Crystal & Space group & Case & Functional & Remark & Result \\
\hline
amorphous InGaZnO4 capped with amorphous SiO2 (model no. 2) & - & Si atom (bonded to 3 O at 1.62 to 1.64 Å and 1 Si at 2.49 Å; 1.5 Å from the defect's centre; 4.9 Å into the amorphous SiO2 from the interface) at an O vacancy (charge 0; 4.4 Å into the amorphous SiO2 from the interface) in a stack & HSE06 & one small model of the interface & ground-state Si partial charge from intrinsic atomic orbitals 1.44 e \\
copper (Cu) & Fm-3m & vacancy-trapped fluorine, exposed to HF and H2 at 1 bar each, equilibrium vacancy population, compound formation suppressed & RPBE on rescaled r²SCAN geometries & not checked against measurements; it has a very soft mode at the vacancy, so its vibrations are rough & log₁₀ c_eq (dissolved F atoms per host atom, T = 100 °C) -31.2; log₁₀ c_eq (dissolved F atoms per host atom, T = 400 °C) -18.2; log₁₀ c_eq (dissolved F atoms per host atom, T = 800 °C) -12.1 \\
OH-terminated m-HfO2(-111) (terminal OH: 2.3 nm⁻², bridging OH: 2.3 nm⁻²) & - & C atom (bonded to 2 H, C and Ru, and to Hf of the surface) of intact adsorbed (2,4-dimethylpentadienyl)(ethylcyclopentadienyl)ruthenium, surface coverage 0.76 nm⁻² & r²SCAN ΔSCF on r²SCAN+rVV10 geometries & not checked against measurements & core-level C 1s binding-energy shift (relative to C bonded to 2 H, C and Ru in gaseous Ru(EtCp)(dmpd)) -0.15 eV; initial-state part of the C 1s shift (relative to C bonded to 2 H, C and Ru in gaseous Ru(EtCp)(dmpd)) 0.93 eV; final-state (screening) part of the C 1s shift (relative to C bonded to 2 H, C and Ru in gaseous Ru(EtCp)(dmpd)) -1.08 eV \\
amorphous In-Ga-Zn oxide (In:Ga:Zn = 1:3:2) & - & O atom (bonded to 1 In and 2 Ga at 1.79 to 2.12 Å), defect-free, quenched sample 2 & LAK on r²SCAN geometries & such values missed their lab check; a learned potential made the glass & NQCC C_Q for ¹⁷O 4.73 MHz \\
O dangling bond (backed by one Si) with added H near the interface of SiO2 on Si(001) & - & 4.0 Å into the a-SiO2 from interface 1 & HSE06 & one site in one model; a lower structure may be missing; this method missed its lab check & ΔE_rxn for passivation (ref. molecular H2, E_F at Si midgap, neg. = exothermic) -1.81 eV \\
F–S pair (neutral atoms, isolated) & - & lowest-energy state found, with respect to the isolated atoms & scalar-relativistic LDA & not checked against measurements & E_int at R = 0.8 Å 69.39 eV; E_int at R = 0.9 Å 35.74 eV; E_int at R = 1 Å 16.94 eV; E_int at R = 1.1 Å 6.416 eV; E_int at R = 1.2 Å 0.560 eV; E_int at R = 1.3 Å -2.618 eV \\
Si(100)-(2×1), with one OH and one H on each dimer, and every OH on the same side of the row & - & band of the antisymmetric C-H stretch of CH3 bonded to C (6 modes per cell) at the reacting site after the step O-H* + Hf(NEtMe)4 → O-Hf(NEtMe)3* + HNEtMe, 1.2 nm² cell & rev-vdW-DF2 & the product may have lower forms & ⟨d⟩ of the stretching bonds 1.102 Å \\
CH2 adsorbed on F-precovered Ir(111) with 13.6 F atoms per nm² & - & surface cell area 1.03 nm² & RPBE//rev-vdW-DF2 & the same calculation in rev-vdW-DF2 missed its lab check on clean surfaces & ΔE_f [CH4(g)/H2(g) reference] 1.31 eV \\
pristine amorphous Al2O3 surface & - & reaction Al(CH3COO)3* + 3 H* (on O) → Al vacancy holding 3 H + Al(CH3COO)3(g) at a top Al atom (originally bonded to 3 O), 1.11 nm² surface cell & ωB97M-V//r²SCAN+rVV10 & not checked against measurements; one patch of a glass that a learned potential made & ΔE_des of the etch product 4.25 eV \\
a-SiO2 surface, OH coverage 4.1 nm⁻² & - & etch step (*O)3Si(OH) + HF(g) + NH3(g) → (*O)2SiF(OH) + *OH + NH3(g) (HF breaking the Si-O back bond, with NH3 as the proton's relay), Si site with initial Si–O bond lengths of 1.59, 1.61, 1.64 and 1.65 Å, cell area 1.45 nm² & r²SCAN+rVV10 & one patch of a glass that a learned potential made; one site of one small amorphous model; the surface is metastable, as it has a lower form & new silicon–fluorine bond length in the product 1.59 Å; new oxygen–hydrogen bond length in the product 0.97 Å \\
initially bare InP(110), after adsorbing 12.2 H per nm² & - & removal of one surface atom as InH3(g), 1.47 nm² cell & r²SCAN+rVV10 & not checked against measurements; a rebuilt layer, which a real surface needn't reach; an upper bound & energy required for removal at the least strongly held site found, any ligands being taken from the surface 3.20 eV \\
sinoite (disilicon dinitride oxide) & - & O antisite on the N site, charge 0, spin 1/2, about C1 symmetry, nucleus: O with 2 Si at 1.63 Å, part of the defect, 2.9 Å from the atom with the most spin & r²SCAN on HSE06 geometries & this charge is never the stable one & ¹⁷O quadrupole coupling constant -5.00 MHz; local spin population from Voronoi analysis 0.000 electrons \\
clean TiN(100) surface & - & reaction [C6H13S]* + Ru(tmm)(CO)3 → [C6H13S]Ru(tmm)(CO)2* + CO (Ru(tmm)(CO)3 = tricarbonyl(trimethylenemethane)ruthenium) at a full inhibitor layer of hexanethiol (bound by HexSH → C6H13S* + ½ H2; 5.6 per nm²), less one molecule per cell,, 1.78 nm² supercell & r²SCAN+rVV10 & an unconfirmed saddle; other bonds change too & transition-state Bader charge of the reacting S atom -0.52 e; transition-state Bader charge of the reacting Ru atom 0.86 e; transition-state Bader charge of the reacting C atom 1.05 e \\
indium arsenide (InAs) & F-43m & sulfur on an arsenic site at a coherent twin boundary (CTB) on (111), rotational twin, charge state +1 & HSE06 on r²SCAN geometries & not checked against measurements & dopant segregation energy at the site closest to the fault plane, taken from the side of the polar fault with the lower dopant energy, negative values meaning segregation is favored -0.015 eV \\
SiClN(C(CH3)(NCH3))(CH3)* → SiN(C(CH3)(NCH3))(CH3)* + Cl* on Si-terminated RhSi(011) (MnP-type, b < a < c) & - & - & rev-vdW-DF2 & this method missed its lab check; the saddle has no imaginary mode on a rigid slab & E_TS − E_IS, with the adsorbed reactant as initial state 0.26 eV \\
titanium carbide (TiC) & Fm-3m & Ru diffusion by exchange with a vacancy, Ti-site substitutional–vacancy pair, vacancy also on the Ti site & RPBE on r²SCAN geometries & not checked against measurements; an upper bound; a lower path may be missing; activation energies built on it missed their lab check & migration energy for three-dimensional diffusion 5.08 eV; E_saddle,max (solute hops) − E_min (solute–vacancy pair) 5.01 eV \\
rock salt AlN with Si on 6.25% of the cation sites and compensating vacancies on 2.08% of the cation sites & - & stress-free, one quasi-random Al44Si3N48 cell & r²SCAN+rVV10 & - & cell volume per cation 16.29 Å3 \\
beta-Si3N4 & P63/m & C on N's site next to C on Si's site, charge 0, Cs symmetry, local vibrational mode: the highest of 3, in a phonon gap & HSE06 at r²SCAN's lattice & its lab check passed, but had no case like this; may lie within the host's longitudinal optical band & harmonic frequency 815 cm-1 \\
gas-phase reaction Ir(Me-amd)(CO)2 → Ir(CO)2 + Me-amd & - & Me-amd: N,N'-dimethylacetamidinato & a collision-limit estimate on CCSD(T)//PBE0-D3(BJ) & not checked against measurements; spin-orbit coupling is treated only roughly; the program warned about an electronic state & maximum possible log10 k∞ at 200 °C, k∞ in s⁻¹ -29.6; maximum possible log10 k∞ at 300 °C, k∞ in s⁻¹ -21.0; maximum possible log10 k∞ at 400 °C, k∞ in s⁻¹ -15.0 \\
ordered Hf0.5Zr0.5O2 & Cmmm & P at an interstitial site & DD-RSH-CAM & a lower state may be missing; a further charge may be stable; this method missed its lab check & max. stable charge state q 5 e; lowest stable net charge -5 e \\
HfO2, antipolar o-phase (Pbca), Mo on 6.25% and compensating vacancies on 3.12% of cation sites & - & zero stress, one Hf29Mo2O64 special quasirandom structure (SQS) & r2SCAN & not checked against measurements & E − E_Pca2_1 -7.4 meV per formula unit \\
zinc blende aluminum arsenide & - & arsenic vacancies, q = +3, n_def = 1 × 10²⁰ cm⁻³, no scattering by free carriers & r²SCAN + T-matrix and Boltzmann transport & this method missed its lab check on dopants that give free carriers; the defect's scattering is probably a little low; a lower structure may have been missed; this charge state may not be the stable one & average rate of phonon scattering by defects at 0.5 THz 0.17 ns⁻¹; average rate of phonon scattering by defects at 1 THz 3.0 ns⁻¹; average rate of phonon scattering by defects at 1.5 THz 20 ns⁻¹; average rate of phonon scattering by defects at 2 THz 93 ns⁻¹; average rate of phonon scattering by defects at 3 THz 140 ns⁻¹; average rate of phonon scattering by defects at 4 THz 150 ns⁻¹ \\
fragmentation of gaseous ZrCl(OH)3 into ZrCl(OH)2 and OH⁻ upon electron capture & - & - & ωB97M-V//ωB97X-D3(BJ) & not checked against measurements & thermochemical reaction threshold ΔE(0 K) 3.68 eV \\
a 3-atom Cu cluster on W(110), with half a layer of O in threefold hollows (2×1) & - & lowest heaped or upright form & r²SCAN+rVV10 & - & r_min(Cu-Cu) within the cluster 2.32 Å; minimum distance to surface W atoms 2.55 Å; overall charge state of the cluster from Bader charge analysis -0.09 e; total Hirshfeld spin moment of the cluster 0.0 Bohr magnetons; binding energy of the cluster to the surface, relative to the free cluster in the same frozen geometry (positive if bound) 5.42 eV \\
adsorbed AlCl3 on Mo(111) & - & - & rev-vdW-DF2 & this method missed its lab check & chemisorption or physisorption energy (negative if bound) -3.92 eV; formation energy referenced to solid Al and gas-phase HCl and H2 -6.93 eV \\
wurtzite AlN & P63mc & Zn on Al's site next to interstitial H, charge 0, C3v symmetry, local vibrational mode: the only one, mainly a stretch of N-H & HSE06 at r²SCAN's lattice & - & harmonic frequency 3605 cm-1 \\
Si at the coincidence interface of Mo(110) with Si-terminated 3C-SiC(111) & - & substituting on the most compressed Mo site, one solute atom per 0.84 nm², matched at 6:5 surface cells, rotated by 19.5°, SiC strained by 2.3% and 0.2% & r2SCAN & not checked against measurements; an idealized interface, with no sites tried inside the SiC & segregation energy relative to a substitutional site in bulk Mo (negative = favorable segregation) -0.06 eV \\
interstitial hydrogen in an m-ZrO2(010) stack contacted on both sides by TiN(001) electrodes & - & distance to the outermost electrode plane 1.9 Å, interface 1, sheet density 9.2×10¹³ cm⁻² & LAK & one site in one model; the defect moves or rebonds away from this site & Bader electron transfer from the defect to the electrode -0.37; Bader charge on H -0.70 e \\
bare α-MoO3(010) & - & recoil ejection of O from the surface, primary knock-on atom O in the topmost position, 1 O–Mo bond to the slab, directed along the normal toward vacuum, 1.29 nm² cell, 0 K & r²SCAN molecular dynamics & not checked against measurements; may be a few % off, from the pseudopotentials & recoil energy threshold 7.25 eV; threshold recoil energy divided by the unrelaxed removal energy 1.06 \\
layered hexagonal (held flat) Al0.75Sc0.25N with Zn on 4.17% of the cation sites and O on 4.17% of the anion sites & - & stress-free, one quasi-random Al34Sc12Zn2N46O2 cell & r²SCAN+rVV10 & the same calculation in HSE06 missed its lab check & calculated band-gap energy (counting any defect levels) 2.2 eV \\
atomic Br adsorbed on Si0.5Ge0.5(100)-(2×1), with one H on each dimer atom & - & coverage of 0.82 nm⁻² & r²SCAN+rVV10 & one random arrangement of the alloy; a bond of the surface opens & Bader net charge on the adsorbed molecule or its fragments -0.71 e; adsorption-induced vacuum level shift 0.16 eV; absolute value of the Hirshfeld magnetic moment on the adsorbate 0.01 Bohr magnetons \\
oxygen vacancy (V_O) close to the interface between amorphous Al2O3 and amorphous InGaZnO4 & - & 2.0 Å into the a-Al2O3 from interface 2 & HISS & one site in one model; one charge is only metastable; the same calculation in HSE06 missed its lab check & ε(+1/0) − E_VBM, a-InGaZnO4 3.57 eV \\